DFT results

crystal & space group & case & theory & remark & result \\
\hline
AlAsBaO8P & P3m1 & - & PBEsol & - & polycrystalline transverse sound velocity 3.038 km/s; θ_D from elastic constants 417.9 K \\
Rh4ScTe4Y3 & P-43m & - & r2SCAN & - & electron effective mass 0.18 m₀ \\
AlCoLiTa & F-43m & (1 1 0) surface plane, 16.6 Å film & HSE06 & doubtful: it includes the strain energy of another functional's geometry & surface energy σ 2.4 J m⁻² \\
BaIr & P63/mmc & (11-20) surface plane, 7.9 Å film & WC & doubtful: it includes the strain energy of another functional's geometry & surface energy σ 1.0 J m⁻² \\